Calculated properties

pristine C54 TiSi2(001), surface Ti atom (bonded to H and 7 Si, and to Si of the adsorbate; 0.1 Å above the adsorbate-free surface's top heavy atom) beside intact adsorbed SiH4, adsorbate coverage of 0.64 per nm² by r²SCAN on r²SCAN+rVV10 geometries (remark: the thin slab distorts; the surface is metastable, as it has a lower form) => Ti Bader charge (ground state) 1.30 e, Bader charge on Ti in the core-hole state, including the charge of the hole 0.90 e
clean TiN(100) surface, surface Ti atom (bonded to 5 N, and to Cl of the adsorbate; 0.1 Å below the adsorbate-free surface's top heavy atom; one of 5 alike) beside intact adsorbed Si2Cl6, adsorbate coverage of 0.86 per nm² by r²SCAN on r²SCAN+rVV10 geometries (remark: partly dissociated, with a bond stretched by over 18%) => Ti Bader charge (ground state) 1.87 e, Bader charge on Ti in the core-hole state, including the charge of the hole 1.50 e